A C atom (in C5H5Mg; bonded to H, 2 C and Mg; one of 5 alike) of the adsorbed product of the step O-H* + MgCp2 → O-Mg(C5H5)* + CpH on hydroxylated monoclinic HfO2 (001) facet with 7.6 μ-OH groups per nm² (coverage 0.95 per nm²) was studied in PBEsol ΔSCF on r2SCAN+rVV10 geometries (remark: not checked against measurements; the product may have lower forms), where its core-level C 1s binding-energy shift (relative to C bonded to H, 2 C and Mg in gaseous MgCp2) equals -1.18 eV. Within r2SCAN ΔSCF on r2SCAN+rVV10 geometries, a C atom (in a molecule with no bond to the surface; bonded to 3 H and Si) of intact adsorbed SiHMe(OEt)2 on α-cristobalite SiO2 (101) with silanol number αOH = 4.9 nm⁻² (single silanols) (coverage 0.61 per nm²) (remark: not checked against measurements) is found to have a core-level C 1s binding-energy shift (relative to C bonded to 3 H and Si in gaseous SiHMe(OEt)2) of 0.16 eV, an initial-state part of the C 1s shift (relative to C bonded to 3 H and Si in gaseous SiHMe(OEt)2) of 0.82 eV and a final-state (screening) part of the C 1s shift (relative to C bonded to 3 H and Si in gaseous SiHMe(OEt)2) of -0.66 eV.